Computed values

corundum (Al2O3), ruthenium in an interstitial position (Ru(i)), charge -1, spin 1/2, about C1 symmetry, nucleus: Ru with 4 O at 2.01 to 2.52 Å and 3 Al at 2.19 to 2.28 Å, part of the defect and with the most spin by r2SCAN on HSE06 geometries (remark: this charge is never the stable one) -> local spin population from Voronoi analysis 0.719 electrons
baddeleyite-type HfO2, oxygen vacancy paired with a niobium substitutional on hafnium (VO–NbHf), charge -2, spin 1/2, on the O site with 4 Hf at a mean 2.20 Å, about C1 symmetry, nucleus: Hf with 6 O at 2.10 to 2.22 Å, 3.09 Å from the atom with the most spin by DD-PBE0 on HSE06 geometries -> local spin population from Voronoi analysis 0.007 electrons
4H-SiC (space group P63mc), scandium substitutional on silicon paired with a boron substitutional on carbon (ScSi–BC), 4H polytype, charge -1, spin 1/2, on the hexagonal site of C and the quasi-cubic site of Si, about Cs symmetry, nucleus: Si with 3 C at 1.88 to 1.89 Å and 1 B at 1.90 Å, 1.9 Å from the atom with the most spin, mean of 2 alike by PBEsol on HSE06 geometries -> local spin population from Voronoi analysis 0.013 electrons
ordered Hf0.5Zr0.5O2 (space group Pc), hydrogen in an interstitial position paired with a lanthanum substitutional on hafnium (H(i)–La(Hf)), polar orthorhombic phase, Hf and Zr in alternate (001) planes, charge -1, spin 1/2, about C1 symmetry, nucleus: Hf with 7 O at 2.07 to 2.20 Å, 3.39 Å from the atom with the most spin by HSE (remark: this charge is never the stable one) -> local spin population from Voronoi analysis 0.043 electrons, integrated p spin density inside the atomic PAW sphere 0.001 electrons, atomic d spin population ρd (PAW sphere) 0.037 electrons
zinc-blende GaP (space group F-43m), platinum substitutional on gallium (PtGa), charge +1, spin 1, about Cs symmetry, nucleus: P with 1 Pt at 2.34 Å and 3 Ga at 2.38 to 2.39 Å, 2.34 Å from the atom with the most spin by HSE (remark: the ground state is unsure) -> local spin population from Voronoi analysis 0.280 electrons, s contribution to the site's PAW-sphere spin magnetisation 0.013 electrons, integrated p spin density inside the atomic PAW sphere 0.143 electrons, atomic d spin population ρd (PAW sphere) 0.004 electrons
diamond cubic Si (space group Fd-3m), substitutional tellurium paired with substitutional boron (TeSi–BSi), charge 0, spin 1/2, about Cs symmetry, nucleus: Si with 4 Si at 2.36 Å, 8.13 Å from the atom with the most spin by PBEsol on HSE06 geometries (remark: the cell is far too small for this state; sensitive to the k-mesh) -> local spin population from Voronoi analysis 0.005 electrons
monoclinic indium gallium zinc oxide InGaZnO4 (space group P2/m), tin substitutional on gallium paired with a lithium substitutional on zinc (SnGa–LiZn), Ga and Zn ordered in rows, charge +1, spin 1/2, about C1 symmetry, nucleus: Sn with 5 O at 1.96 to 2.08 Å, part of the defect, 4.14 Å from the atom with the most spin by DD-PBE0 on HSE06 geometries -> local spin population from Voronoi analysis 0.000 electrons
A-type La2O3, lanthanum vacancy paired with a hafnium substitutional on lanthanum (VLa–HfLa), charge -3, spin 1/2, about C1 symmetry, nucleus: La with 7 O at 2.38 to 2.82 Å, with the most spin by HSE (remark: not fully relaxed; probably depends on the cell's size) -> local spin population from Voronoi analysis 0.104 electrons, s contribution to the site's PAW-sphere spin magnetisation 0.001 electrons, integrated p spin density inside the atomic PAW sphere 0.004 electrons, atomic d spin population ρd (PAW sphere) 0.041 electrons, f-electron spin density integrated over the atomic PAW sphere 0.010 electrons
zincite (ZnO), nitrogen substitutional on oxygen paired with a silver substitutional on zinc (NO–AgZn), charge +1, spin 1/2, about Cs symmetry, nucleus: Ag with 1 N at 2.12 Å, 2 O at 2.32 to 2.33 Å and 1 Zn at 2.71 Å, part of the defect, 2.12 Å from the atom with the most spin by HSE (remark: this charge is never the stable one; the ground state is unsure) -> local spin population from Voronoi analysis -0.043 electrons, s contribution to the site's PAW-sphere spin magnetisation -0.023 electrons, integrated p spin density inside the atomic PAW sphere -0.005 electrons, atomic d spin population ρd (PAW sphere) 0.072 electrons, f-electron spin density integrated over the atomic PAW sphere 0.001 electrons
monoclinic ZrO2 (space group P21/c), oxygen vacancy paired with a niobium substitutional on zirconium (VO–NbZr), charge -2, spin 1/2, on the O site with 4 Zr at a mean 2.21 Å, about C1 symmetry, nucleus: Nb with 6 O at 2.07 to 2.36 Å, part of the defect and with the most spin by r2SCAN on HSE06 geometries -> local spin population from Voronoi analysis 0.808 electrons
bixbyite Y2O3, hafnium substitutional on yttrium (HfY), charge 0, spin 1/2, on the Y site with 6 O at a mean 2.28 Å, about C1 symmetry, nucleus: Y with 6 O at 2.27 to 2.36 Å, 3.82 Å from the atom with the most spin by r2SCAN on HSE06 geometries -> local spin population from Voronoi analysis 0.121 electrons
cubic diamond (C), vacancy paired with substitutional germanium (VC–GeC), charge 0, spin 1, about D3d symmetry, nucleus: C with 4 C at 1.53 to 1.56 Å, 1.53 Å from the atom with the most spin, mean of 6 alike by r2SCAN on HSE06 geometries -> local spin population from Voronoi analysis -0.002 electrons
tetragonal HfSiO4 (space group I41/amd), phosphorus substitutional on silicon paired with an aluminum substitutional on silicon (PSi–AlSi), charge +1, spin 1/2, about Cs symmetry, nucleus: Si with 4 O at 1.63 Å, 3.31 Å from the atom with the most spin by r2SCAN on HSE06 geometries -> local spin population from Voronoi analysis -0.001 electrons
α-quartz SiO2 (space group P3221), Hf on Si's site next to Hf on Si's site, charge -1, spin 1/2, about C1 symmetry, nucleus: O with 2 Hf at 1.93 to 1.97 Å, 1.97 Å from the atom with the most spin by r2SCAN on HSE06 geometries -> local spin population from Voronoi analysis 0.090 electrons
cubic BN (space group F-43m), cobalt substitutional on boron (CoB), charge 0, spin 1, about Cs symmetry, nucleus: Co with 4 N at 1.77 to 1.79 Å, part of the defect and with the most spin by DD-PBE0 on HSE06 geometries -> local spin population from Voronoi analysis 1.611 electrons
wurtzite GaN (space group P63mc), manganese substitutional on gallium paired with a calcium substitutional on gallium (MnGa–CaGa), charge -1, spin 2, about Cs symmetry, nucleus: Mn with 4 N at 1.87 to 2.04 Å, part of the defect and with the most spin by PBEsol on HSE06 geometries -> local spin population from Voronoi analysis 3.504 electrons